Calculated properties

| crystal | symmetry | case | functional | remark | result |
|---|---|---|---|---|---|
| PbGa₂ZnO₆ | P-6m2 | - | SevenNet-l3i5 (machine-learned potential) | without LO-TO splitting | highest phonon wavenumber at q = 0 (without LO–TO splitting) 664 cm^-1 |
| AlScO₃ | R3m | ε = +2% along [11-20], all other strain components zero | rev-vdW-DF2 | doubtful | CBM effective mass 1.63 m_e |
| CuAs2 | Pnnm | - | DFT-PBE | - | E_f 0.1 eV per atom |
| BaFeGe | Pnma | - | DFT-PBE | - | largest local magnetic moment (spin contribution) 2.170 Bohr magnetons |
| SnHfSr₂O₆ | I4/m | [110] axis strained uniaxially by -3% | DFT-PBEsol | - | calculated E_g (direct) 3.951 eV |
| ReMo₂NbS₈ | Imm2 | - | optB88-vdW | - | volume 19 Å³ per atom |
| GeBi₃SbTe₇ | P3m1 | biaxially strained by -2.25% in the (0001) plane | GLLB-SC | - | harmonic average of the effective mass of holes over crystal directions 0.119 m_e |
| NiCo₃Si₈ | C2/m | [100] axis strained uniaxially by +2% | DFT-PBE | - | density of states within about 0.4 eV of the Fermi energy 0.282 states/eV per atom; strain energy per atom 3.683 meV/atom; σ (uniaxial, tension positive) 4.624 GPa |
| Nb₂TaCs₃O₉ | P4mm | - | DFT-PBEsol | - | CBM effective mass 0.47 m_e |
| CuAlSn | I4mm | - | DFT-PBEsol | - | volume 18 Å³ per atom |
| AlInSc₂O₆ | R3 | R3 chemical order, 54% hetero-pairs | MACE-MPA-0+D3(BJ) (machine-learned potential) | - | volume 11 Å³ per atom |
| Ge3Si3N8 | Pm | -3% biaxial strain in the (001) plane, other dimensions held | DFT-PBE | - | strain energy per atom 36.02 meV/atom; average in-plane normal stress (+ tensile, − compressive) -16.50 GPa |
| Pb₂CuZr | P4/nmm | - | DFT-PBEsol | - | volume 21 Å³ per atom |
| TaW₃ | P2/m | lattice parameters set to W₃Mo values | DFT-r2SCAN | - | density of states within about 0.2 eV of the Fermi energy 0.317 states/eV per atom; average Fermi velocity 8.015 10⁵ m/s |
| delafossite TaAgN₂ | R-3m | - | DFT-PBE | - | CBM effective mass 0.35 m_e |
| Ru₆La₂SiGe₃ | P-6m2 | biaxially strained by -1.2% in the (0001) plane | DFT-PBE | - | calculated electronic band gap 0.0 eV |
| Co3Ni | P2/m | +1% uniaxial strain along [001] | EAM (force field) | - | volume 11 Å³ per atom |
| Sn₃CuAu₂ | C2/m | - | DFT-PBEsol | - | volume 21 Å³ per atom |
| Ta₈C₅ | R-3m | - | MACE-MPA-0 (machine-learned potential) | - | G_VRH 105.0 GPa; VRH-averaged elastic modulus E 279.4 GPa; stiffness matrix element C11 472.0 GPa; stiffness matrix element C12 188.5 GPa; stiffness matrix element C13 185.0 GPa; stiffness matrix element C33 417.5 GPa |
| Ge₂Al₂O₅ | P-3m1 | - | rev-vdW-DF2 | - | volume 11 Å³ per atom |
| Zn₃SSeTe | P3m1 | biaxially strained by -1.5% in the (11-20) plane | Stillinger-Weber (force field) | - | volume 23 Å³ per atom |
| V₃K₃C₂O₁₂ | P31m | - | DFT-r2SCAN | - | magnetic moment per atom 0.1 μ_B/atom |
| LuH2Cl | P6/mmm | - | DFT-PBE | - | theoretical density 5.672 g/cc; mean NN distance 2.261 Å; length of lattice vector a 3.737 Å; lattice constant c 5.143 Å; mean Lu-site bond distance (CN = 6) 2.158 Å |
| CoMn₅SiAs₃ | Cmc2₁ | - | DFT-PBE | - | volume 13 Å³ per atom |